DFT results

formula & symmetry & theory & formation energy [eV per atom] \\
\hline
stannite Ag₂ZnSiSe₄ & - & r2SCAN meta-GGA & -0.44 \\
Cd₂GeO₄ & I-42m, no. 121 & MACE-MPA-0 (machine-learned potential) & -1.50 \\